Calculated properties

r2SCAN on r2SCAN+rVV10 geometries predicts that one He atom in low-k organosilicate glass (SiCOH) with a 1:1 CH3:Si ratio (Si22C22O33H66 supercell) (diffusion bottleneck in a single cell, its center 1.33 Å from the closest atom of the guest-free glass, closest contact d(He–H) = 2.20 Å) (remark: not checked against measurements; the glass is a bond-switching model) has an activation energy for permeation, from the gas phase to the top of the easiest path through the glass of 0.24 eV and a migration energy Em (deepest site to the peak of the lowest-barrier path across the glass) of 0.23 eV.

r2SCAN+rVV10 predicts that one He atom in amorphous carbon hydrogenated to 36 at.% H (model composition C96H54) (at the diffusion bottleneck of one model cell, within a ring of 26 carbon atoms, centred 1.47 Å from the nearest atom of the undistorted glass, with a closest contact of 1.81 Å between He and H) (remark: not checked against measurements; the glass is a bond-switching model) has an activation energy for permeation, from the gas phase to the top of the easiest path through the glass of 0.53 eV, a migration energy Em (deepest site to the peak of the lowest-barrier path across the glass) of 0.56 eV and a permeation-barrier zero-point correction ΔE_ZPE of 0.06 eV.

r2SCAN on r2SCAN+rVV10 geometries predicts that one CH4 molecule in methylated silica glass (SiCOH) with three Si atoms per methyl group (simulation cell Si30C10O55H30) (in the limiting constriction of one cell, whose centre lies 1.27 Å from the nearest atom of the undistorted network, shortest contact 2.01 Å for H···H) (remark: not checked against measurements; the glass is a bond-switching model) has an activation energy for permeation, from the gas phase to the top of the easiest path through the glass of 0.70 eV and a migration energy Em (deepest site to the peak of the lowest-barrier path across the glass) of 0.74 eV.

PBE0-D3(BJ) on r2SCAN+rVV10 geometries gives one He atom in amorphous HfAl2O5 (at one cell's bottleneck, in a ring of 4 Al and 4 O atoms, centred 1.26 Å from the nearest atom of the undisturbed glass, closest contact He to Al 1.84 Å) (remark: not checked against measurements; a learned potential made the glass; bonds of the glass change) an activation energy for permeation, from the gas phase to the top of the easiest path through the glass of 2.02 eV and a migration energy Em (deepest site to the peak of the lowest-barrier path across the glass) of 1.74 eV.

r2SCAN on r2SCAN+rVV10 geometries gives one NH3 molecule in organosilica glass (SiCOH) with Si:CH3 = 3:2 (model composition Si27C18O45H54) (remark: not checked against measurements; the glass is a bond-switching model; in some cells a lower path may be missing, or what the saddle joins is unconfirmed, or the barrier is only a lower bound for its path, or the top is approximate, as no saddle converged) a median permeation barrier over 5 cells (highest point on the lowest-barrier path through the glass, relative to the free gas) of 0.13 eV and a median Ea for diffusion (highest transition state on the easiest route through the glass vs. the most stable site, n = 5 cells) of 0.34 eV.

r2SCAN on r2SCAN+rVV10 geometries gives one N2 molecule in SiO2 with an amorphous structure (one amorphous cell, at its Si9O9 ring bottleneck, nearest atom 2.23 Å from the center in the gas-free matrix, minimum penetrant–matrix distance N–O 2.60 Å) (remark: not checked against measurements; a learned potential made the glass) an activation energy for permeation, from the gas phase to the top of the easiest path through the glass of 1.13 eV and a migration energy Em (deepest site to the peak of the lowest-barrier path across the glass) of 1.23 eV.

PBE0-D3(BJ) on r2SCAN+rVV10 geometries predicts that one Ar atom in amorphous Al2O3 (at one cell's bottleneck, in a ring of 6 Al and 6 O atoms, centred 0.88 Å from the nearest atom of the undisturbed glass, closest contact Ar to Al 2.22 Å) (remark: not checked against measurements; a learned potential made the glass; bonds of the glass change; a lower path may be missing) has an activation energy for permeation, from the gas phase to the top of the easiest path through the glass of 5.36 eV and a migration energy Em (deepest site to the peak of the lowest-barrier path across the glass) of 4.65 eV.

r2SCAN on r2SCAN+rVV10 geometries gives one Cl2 molecule in Si4O5N2 with an amorphous structure (in the ring of 8 Si, 2 N and 6 O forming one cell's limiting constriction, whose centre lies 1.82 Å from the nearest atom of the undistorted network, shortest contact 2.64 Å for Cl···O) (remark: not checked against measurements; a learned potential made the glass; for the intact gas, which may also react with the glass) an activation energy for permeation, from the gas phase to the top of the easiest path through the glass of 2.43 eV and a migration energy Em (deepest site to the peak of the lowest-barrier path across the glass) of 1.88 eV.

rev-vdW-DF2 on r2SCAN+rVV10 geometries gives one HCl molecule in amorphous SiO2 with one OH group to six Si (modelled as Si36O75H6) (remark: not checked against measurements; the glass is a bond-switching model; in some cells the top is approximate, as no saddle converged, or a lower path may be missing) a median permeation barrier over 5 cells (highest point on the lowest-barrier path through the glass, relative to the free gas) of 0.74 eV and a median Ea for diffusion (highest transition state on the easiest route through the glass vs. the most stable site, n = 5 cells) of 1.09 eV.

r2SCAN+rVV10 predicts that one Xe atom in borophosphosilicate glass (BPSG) with 3 B and 2 P atoms per 14 Si atoms (Si28B6P4O75 cell) (at the limiting constriction of one cell, ringed by 7 Si, 1 B, 3 P and 11 O atoms, centre 2.22 Å from the nearest atom of the unperturbed matrix, nearest contact Xe–O at 2.84 Å) (remark: not checked against measurements; the glass is a bond-switching model) has an activation energy for permeation, from the gas phase to the top of the easiest path through the glass of 1.55 eV, a migration energy Em (deepest site to the peak of the lowest-barrier path across the glass) of 1.69 eV and a permeation-barrier zero-point correction ΔE_ZPE of 0.01 eV.

r2SCAN+rVV10 predicts that one Ne atom in non-crystalline SiC hydrogenated to 42 at.% H (cell formula Si40C44H60) (at the bottleneck of one cell, in a ring of 9 Si and 9 C atoms, centered 1.67 Å from the nearest atom of the unperturbed glass, shortest contact Ne–H 2.05 Å) (remark: not checked against measurements; the glass is a bond-switching model) has an activation energy for permeation, from the gas phase to the top of the easiest path through the glass of 0.90 eV, a migration energy Em (deepest site to the peak of the lowest-barrier path across the glass) of 1.04 eV and a permeation-barrier zero-point correction ΔE_ZPE of 0.03 eV.

PBE0-D3(BJ) on r2SCAN+rVV10 geometries gives one H2O molecule in amorphous Si36N22C28H54 (SiCN:H, [H] = 39 at.%) (bottleneck of one supercell, Si13C10N3 ring, centered 1.92 Å from the nearest atom of the pristine host, shortest guest–host distance 1.95 Å for H···H) (remark: not checked against measurements; the glass is a bond-switching model; for the intact gas, which may also react with the glass) an activation energy for permeation, from the gas phase to the top of the easiest path through the glass of 0.18 eV and a migration energy Em (deepest site to the peak of the lowest-barrier path across the glass) of 0.72 eV.

PBE0-D3(BJ) on r2SCAN+rVV10 geometries gives one triplet O2 molecule in amorphous SiBCN with 8% H (modelled as Si28B24N54C8H10) (at one cell's bottleneck, in a ring of 7 Si, 4 B and 11 N atoms, centred 1.86 Å from the nearest atom of the undisturbed glass, closest contact O to H 2.14 Å) (remark: not checked against measurements; the glass is a bond-switching model; the search can miss sites where the gas takes an electron or reacts; for the intact gas, which may also react with the glass) an activation energy for permeation, from the gas phase to the top of the easiest path through the glass of 0.86 eV.

r2SCAN on r2SCAN+rVV10 geometries gives one Ar atom in amorphous organosilicate dielectric (SiCOH) with a CH2 bridge fraction of 0.25 (model composition Si32C16O48H32) (at the bottleneck of one simulation cell, in a ring of 8 Si, 2 C and 6 O atoms, centered 1.72 Å from the nearest atom of the unperturbed glass, shortest contact Ar–H 2.66 Å) (remark: not checked against measurements; the glass is a bond-switching model) an activation energy for permeation, from the gas phase to the top of the easiest path through the glass of 0.85 eV and a migration energy Em (deepest site to the peak of the lowest-barrier path across the glass) of 0.90 eV.

rev-vdW-DF2 on r2SCAN+rVV10 geometries gives one Ar atom in amorphous Al2SiO5 (at one cell's bottleneck, in a ring of 4 Al, 2 Si and 6 O atoms, centred 1.96 Å from the nearest atom of the undisturbed glass, closest contact Ar to O 2.55 Å) (remark: not checked against measurements; a learned potential made the glass; bonds of the glass change) an activation energy for permeation, from the gas phase to the top of the easiest path through the glass of 2.85 eV and a migration energy Em (deepest site to the peak of the lowest-barrier path across the glass) of 2.45 eV.

PBE0-D3(BJ) on r2SCAN+rVV10 geometries predicts that one N2 molecule in Ta2O5 with an amorphous structure (one amorphous cell, at its Ta5O5 ring bottleneck, nearest atom 1.86 Å from the center in the gas-free matrix, minimum penetrant–matrix distance N–O 2.59 Å) (remark: not checked against measurements; a learned potential made the glass) has an activation energy for permeation, from the gas phase to the top of the easiest path through the glass of 1.47 eV and a migration energy Em (deepest site to the peak of the lowest-barrier path across the glass) of 1.46 eV.